Simulation summary

Al2RuNb in P4/mmm, tetragonal
functional: r2SCAN
volumetric mass density: 6.871 g cm⁻³
average nearest-neighbour interatomic distance: 2.620 Å
lattice parameter a: 2.973 Å
c-axis length: 6.782 Å
average nearest-neighbor distance at the 8-coordinate Ru site: 2.530 Å

MgSbSe2I in C2/m, monoclinic
functional: vdW-DF
calculated energy gap: 1.30 eV

WNi3Zn2 in P4/mmm
functional: MACE-MPA-0 (machine-learned potential)
average volume per atom: 12.5 Å3/atom

Pb2Sb2STe4 in R3m, rhombohedral
functional: r2SCAN+rVV10
E_form: -0.28 eV per atom

Pb3Sn3Si2 in P3m1, trigonal
functional: HSE06
calculated energy gap: 0.00 eV

ordered Mg0.5Zn0.5La in P4/mmm, tetragonal
functional: PBEsol
compression modulus: 43 GPa

ordered Hf0.5Ti0.5Se2 in C2/m, monoclinic
functional: HISS
calculated energy gap: 0.80 eV

V5Cu in Cmmm
functional: PET-MAD-S 1.6 (machine-learned potential)
remark: without LO-TO splitting
highest Γ-point phonon frequency: 276 cm^-1